DFT results

We ran r2SCAN on r2SCAN+rVV10 geometries on a Ru atom (in a molecule with no bond to the surface; bonded to 10 C) of intact adsorbed Ru(EtCp)2 on clean (100) surface of MgO (coverage 0.71 per nm²) and found that its Bader charge on Ru in the ground state is 0.58 e, its Ru Bader charge (core-hole state, incl. hole charge) is 0.37 e and its adsorbate's uptake of Bader electrons in response to core ionisation (overstates the charge transfer) is 0.07.
When a surface Ru atom (bonded to H and 9 Ru; level with the adsorbate-free surface's top heavy atom) beside intact adsorbed Pt(MeCp)Me3 on adsorbate-free Ru (0001) facet (coverage 0.99 per nm²) is calculated with r2SCAN on r2SCAN+rVV10 geometries (remark: partly dissociated, with a bond stretched by over 18%; at best metastable, as a reacted form is lower), the Bader charge on Ru in the ground state is 0.03 e and the Ru Bader charge (core-hole state, incl. hole charge) is -0.24 e.